Simulation summary

rhombohedral BaNiO₃ [R-3m] by r2SCAN+U → theoretical density 6.38 g cm⁻³, DOS at the Fermi level 0.523 per eV per atom
Pd$_{2}$La [P-62m, hexagonal] by r²SCAN → theoretical density 9.07 g cm⁻³, signed distance to the hull of all other phases (positive above) 51 meV/atom, cohesion energy 4.85 eV/atom, DOS at the Fermi level 0.45 per eV per atom
Zr$_{4}$ScLa$_{2}$S$_{10}$ [Cm, monoclinic] by r²SCAN → theoretical density 4.65 g cm⁻³, cohesion energy 5.85 eV/atom, DOS at the Fermi level 0.313 per eV per atom
NiScAs [Pnma, orthorhombic] by r2SCANh → theoretical density 6.56 g cm⁻³
Sn$_{4}$Be$_{5}$Cu$_{4}$Li$_{6}$SiS$_{20}$ [I-4, tetragonal] by r2SCANh → theoretical density 3.31 g cm⁻³, signed distance to the hull of all other phases (positive above) 7 meV/atom
TiCrO$_{5}$ [Pnma, orthorhombic] by r2SCAN+U → theoretical density 3.14 g cm⁻³, signed distance to the hull of all other phases (positive above) 48 meV/atom
Ga$_{2}$Ni$_{7}$O$_{10}$ [P-1, triclinic] by r2SCAN+U → theoretical density 6.51 g cm⁻³
Ta5NbIr4Pt2Al4Sb2 [C2] by r²SCAN → theoretical density 12.35 g cm⁻³, signed distance to the hull of all other phases (positive above) 33 meV/atom, cohesion energy 6.56 eV/atom
Na$_{2}$Si$_{2}$O$_{5}$ (disodium disilicate) [P2/c, monoclinic] by r2SCAN+rVV10 → theoretical density 2.42 g cm⁻³, signed distance to the hull of all other phases (positive above) 21 meV/atom, cohesion energy 5.64 eV/atom; vs measured: Na2Si2O5 (natrosilite (β), P21/c): density = 2.48 g/cm³ (measured specific gravity)
ThAl$_{2}$SrO$_{6}$ [P4/mmm, tetragonal] by r²SCAN → theoretical density 7.29 g cm⁻³, signed distance to the hull of all other phases (positive above) 41 meV/atom, cohesion energy 6.74 eV/atom
Ti$_{6}$Cu$_{2}$O$_{13}$ [C2/m, monoclinic] by r²SCAN → theoretical density 3.87 g cm⁻³, signed distance to the hull of all other phases (positive above) 37 meV/atom, cohesion energy 6.36 eV/atom
Ca2YMoO5N [Cmc21] by r²SCAN → theoretical density 4.14 g cm⁻³, signed distance to the hull of all other phases (positive above) 39 meV/atom, cohesion energy 6.07 eV/atom
Nb$_{4}$TaS$_{4}$ [Cm, monoclinic], spin polarization neglected by r²SCAN → theoretical density 7.30 g cm⁻³, cohesion energy 6.03 eV/atom, DOS at the Fermi level 0.491 per eV per atom
LaMgPd2Al [P4/nmm] by r²SCAN → theoretical density 6.45 g cm⁻³, signed distance to the hull of all other phases (positive above) 18 meV/atom, cohesion energy 4.26 eV/atom, DOS at the Fermi level 0.59 per eV per atom
Zr$_{9}$In$_{6}$N$_{13}$ [P-3m1, trigonal] by r²SCAN → theoretical density 6.55 g cm⁻³, cohesion energy 5.85 eV/atom, DOS at the Fermi level 0.178 per eV per atom
Na4Zn3S5 [Pnma] by r²SCAN → theoretical density 3.15 g cm⁻³, signed distance to the hull of all other phases (positive above) -5 meV/atom, cohesion energy 3.11 eV/atom
ZnCu$_{7}$Hf$_{4}$Si$_{8}$ [P-42m, tetragonal] by r²SCAN → theoretical density 8.46 g cm⁻³, signed distance to the hull of all other phases (positive above) 79 meV/atom, cohesion energy 4.91 eV/atom, DOS at the Fermi level 0.31 per eV per atom
NaZr6N3S6 [P-31m] by r²SCAN → theoretical density 4.43 g cm⁻³, cohesion energy 6.01 eV/atom, DOS at the Fermi level 0.256 per eV per atom
Zr$_{4}$SiC$_{2}$ [Cmcm, orthorhombic] by r²SCAN → theoretical density 6.11 g cm⁻³, signed distance to the hull of all other phases (positive above) 58 meV/atom, cohesion energy 6.99 eV/atom, DOS at the Fermi level 0.44 per eV per atom
PdAs$_{3}$ [Im-3, cubic] by r²SCAN → theoretical density 6.69 g cm⁻³, signed distance to the hull of all other phases (positive above) 49 meV/atom, cohesion energy 3.39 eV/atom, DOS at the Fermi level 0.55 per eV per atom
ordered FeGa$_{0.25}$Al$_{0.75}$ [Pmmm, orthorhombic] by r²SCAN → theoretical density 6.08 g cm⁻³, signed distance to the hull of all other phases (positive above) -4 meV/atom, cohesion energy 4.26 eV/atom, DOS at the Fermi level 0.22 per eV per atom
Nb$_{4}$Te$_{3}$Br$_{5}$ [P1, triclinic] by r2SCAN+D4 → theoretical density 6.01 g cm⁻³, signed distance to the hull of all other phases (positive above) 23 meV/atom, DOS at the Fermi level 0.35 per eV per atom
NaCuO2 [Cmcm] by r²SCAN → theoretical density 3.82 g cm⁻³, signed distance to the hull of all other phases (positive above) 9 meV/atom, cohesion energy 3.81 eV/atom
Sn$_{3}$Co$_{8}$Mn$_{3}$BaSb$_{2}$ [P4/mmm, tetragonal] by r²SCAN → theoretical density 8.23 g cm⁻³, signed distance to the hull of all other phases (positive above) 67 meV/atom, cohesion energy 3.98 eV/atom, DOS at the Fermi level 0.47 per eV per atom
PtAgO$_{3}$ [C2/m, monoclinic] by r²SCAN → theoretical density 7.88 g cm⁻³, cohesion energy 3.73 eV/atom, DOS at the Fermi level 0.076 per eV per atom
Ir$_{2}$GaO$_{6}$ [P4$_{2}$/mnm, tetragonal] by r²SCAN → theoretical density 9.77 g cm⁻³, signed distance to the hull of all other phases (positive above) -17 meV/atom, cohesion energy 5.03 eV/atom, DOS at the Fermi level 0.36 per eV per atom
ZnScInSnO6 [R3] by r²SCAN → theoretical density 6.21 g cm⁻³, signed distance to the hull of all other phases (positive above) 47 meV/atom, cohesion energy 5.09 eV/atom
layered perovskite MgK$_{2}$F$_{4}$ by r2SCAN+rVV10 → theoretical density 2.93 g cm⁻³, cohesion energy 4.47 eV/atom; vs measured: density = 2.88 g/cm³ (pycnometry)
BeSi$_{2}$C$_{3}$ [P6$_{3}$/mmc, hexagonal] by r²SCAN → theoretical density 3.04 g cm⁻³, signed distance to the hull of all other phases (positive above) 325 meV/atom, cohesion energy 5.94 eV/atom
Nb$_{29}$NiN$_{50}$ [Amm2, orthorhombic] by r²SCAN → theoretical density 5.61 g cm⁻³, signed distance to the hull of all other phases (positive above) 60 meV/atom, cohesion energy 6.35 eV/atom, DOS at the Fermi level 0.14 per eV per atom
TaBiNa$_{2}$O$_{6}$ [P2$_{1}$/c, monoclinic] by r2SCAN+rVV10 → theoretical density 7.32 g cm⁻³, signed distance to the hull of all other phases (positive above) 28 meV/atom, cohesion energy 5.11 eV/atom
ordered Cs$_{0.5}$K$_{0.5}$Si [I4$_{1}$/acd, tetragonal] by r²SCAN → theoretical density 2.75 g cm⁻³, signed distance to the hull of all other phases (positive above) 34 meV/atom, cohesion energy 2.84 eV/atom